First-principles data

| compound | space group | theory | net moment [μB per atom] |
|---|---|---|---|
| BaSi | Cmcm | r²SCAN+rVV10 | 0.00 |
| trigonal bismuth telluride (Bi2Te3) | No. 164 | r²SCAN+rVV10 | 0.00 |